Simulation summary

Fluorine incorporated on the nitrogen sublattice (6-fold site) in ditungsten trinitride in No. 194 (doped with 16.7% fluorine) was studied in LDA, where its density of states within about 0.4 eV of the Fermi level equals 0.493 states/eV per atom.

Within vdW-DF, neutral barium on the potassium site in K2BaMnV2O8 in No. 164 (supercell size: 28 atoms, reference: pure elements) (remark: doubtful: it includes the strain energy of another functional's geometry) is found to have a defect formation energy of -0.6 eV.

Within M06-SX, Na2CuCl3 in No. 139 is found to have a theoretical band gap of 3.7 eV.

Within r2SCAN+rVV10, the neutral zinc vacancy (5-fold site) in CuZn2WO6 in No. 1 (supercell size: 30 atoms, reference: pure elements) (remark: doubtful: it includes the strain energy of another functional's geometry) is found to have a defect formation energy of 4.4 eV.

Within r2SCAN, ruthenium incorporated on the osmium sublattice (site 2 of 2) in osmium disilicide in No. 64 (1 out of 8) is found to have a substitution energy of -0.2 eV.

Within r2SCAN+rVV10, CoNi4Al5 in C2/m is found to have an energy of formation of -0.6 eV per atom.

Within LDA, a (100) slab of La3Mn2N5 in No. 71 (slab thickness = 3.6 Å) (remark: not the ground state; doubtful: it includes the strain energy of another functional's geometry) is found to have a surface energy of 1.3 J/m².

A (110) slab of TiNi2Ga in No. 123 (slab thickness = 8.5 Å) was studied in HSE06, where its theoretical band gap equals 0.0 eV.

Within r2SCAN, the neutral copper vacancy in CuZn2Al in No. 139 (supercell of 36 atoms) is found to have a density of states within about 0.4 eV of the Fermi level of 0.308 states/eV per atom.

Within HSE06, a neutral As vacancy (site 2 of 3) in In4Ga2As5Sb in P2 (24-atom cell, from the pure elements) (remark: doubtful: it includes the strain energy of another functional's geometry) is found to have a defect formation energy of 3.0 eV.

Within MACE-MPA-0 (machine-learned potential), V3Pt5 in Amm2 is found to have a bulk modulus of 220 GPa.

Within PBEsol, rhombohedral LaNiO3 is found to have a density of states within about 0.4 eV of the Fermi level of 0.423 states/eV per atom and a largest spin moment on one atom of 0.000 μB.